First-principles data

| Crystal | Space group | Functional | ΔH_f [eV per atom] | lab value |
|---|---|---|---|---|
| Cu3Ni | #187 | r2SCAN meta-GGA | 0.0 | - |
| Y4S3 | #12 | r2SCAN meta-GGA | -1.9 | - |
| YLiFr2I6 | #225 | r2SCAN+rVV10 | -1.7 | - |
| W4Co2C | Fd-3m | r2SCAN meta-GGA | 0.0 | - |
| Rh2HfLa | #63 | r2SCAN meta-GGA | -0.8 | - |
| Al3Ni2Tm | #191 | r2SCAN meta-GGA | -0.7 | - |
| C14H11ErN2O11 | #2 | r2SCAN+rVV10 | -0.8 | - |
| C15H13ClN2O | #4 | r2SCAN+rVV10 | -0.1 | - |
| Fe4NbTi3 | #123 | r2SCAN meta-GGA | -0.1 | - |
| Sn3Co3Li4Sb2O16 | #8 | r2SCAN+U | -1.8 | - |
| Ba2PI | #166 | r2SCAN+rVV10 | -1.7 | - |
| Am4O4S3 | #38 | r2SCAN meta-GGA | -2.6 | - |
| sodium hexabromoplatinate(IV) (Na2PtBr6) | #14 | r2SCAN+rVV10 | -1.0 | Na2PtBr6 (phase not stated): formation enthalpy = -221.8 kcal/mol (298 K) |
| IrNi2Mo | #119 | r2SCAN meta-GGA | -0.2 | - |
| RhCu5Zn6 | Cmmm | r2SCAN meta-GGA | -0.2 | - |
| PdRhFeV | #99 | r2SCAN meta-GGA | -0.2 | - |